Simulation summary

Within DD-r²SCANH with spin-orbit coupling, KNbS2 (R3m) is found to have an excess of the least direct gap over the band gap by DD-r2SCANH of 0.34 eV. Zn2SnP2Te (I-4m2) was studied in DD-r²SCANH with spin-orbit coupling, where its excess of the least direct gap over the band gap by DD-r2SCANH equals 0.00 eV. Within DD-r²SCANH with spin-orbit coupling, K2ZnSiTe4 (I-42m) is found to have an excess of the least direct gap over the band gap by DD-r2SCANH of 0.31 eV. MnAlSi (I4mm) was studied in DD-r²SCANH, where its excess of the least direct gap over the band gap by DD-r2SCANH equals 0.27 eV. Within DD-r²SCANH with spin-orbit coupling, ZnIn2SnP4 (I-42m) is found to have an excess of the least direct gap over the band gap by DD-r2SCANH of 0.00 eV. Zn2GeSiAs4 (I-4) was studied in DD-r²SCANH with spin-orbit coupling, where its excess of the least direct gap over the band gap by DD-r2SCANH equals 0.07 eV. Within DD-r²SCANH with spin-orbit coupling, KTaS2 (P63/mmc) is found to have an excess of the least direct gap over the band gap by DD-r2SCANH of 0.23 eV. CuCdZnAlTe4 (I-4) was studied in DD-r²SCANH with spin-orbit coupling, where its excess of the least direct gap over the band gap by DD-r2SCANH equals 0.00 eV. Within DD-r²SCANH with spin-orbit coupling, GaSiAsSe (P-3m1) is found to have an excess of the least direct gap over the band gap by DD-r2SCANH of 0.38 eV. Within DD-r²SCANH, AlC2P (I-42d) is found to have an excess of the least direct gap over the band gap by DD-r2SCANH of 0.00 eV. Within DD-r²SCANH with spin-orbit coupling, WBSe3 (P-3m1) is found to have an excess of the least direct gap over the band gap by DD-r2SCANH of 0.18 eV. CsAsO3 (Cmce) was studied in DD-r²SCANH with spin-orbit coupling, where its excess of the least direct gap over the band gap by DD-r2SCANH equals 0.00 eV.